{"formula": "K3S4W", "sg": "I-43m, #217", "case": "(001) slab, 15.2 Å thick layer", "xc": "r2SCAN meta-GGA", "γ_surf [J m⁻²]": 0.26}
{"formula": "ZrIrP", "sg": "Pnma", "case": "(100) surface, 16.2 Å film", "xc": "GAM", "density of states N(E) averaged over approximately EF ± 0.2 eV [states/eV per atom]": 0.348}
{"formula": "AgO4SrV", "sg": "P2_1/m, #11", "case": "Ti replacing vanadium, on 1 of 4 sublattice sites", "xc": "r2SCAN meta-GGA", "remark": "doubtful: it relaxed to a cell whose proportions differ from the given one's by over 8%", "net spin magnetisation per cell [Bohr magnetons]": 1, "largest atomic spin magnetic moment [Bohr magnetons]": 0.305}
{"formula": "Ta2Co", "sg": "I4/mcm", "case": "Ni substituting for Ta, 1 in 16", "xc": "r²SCAN+rVV10", "ΔE_sub [eV]": 0.70}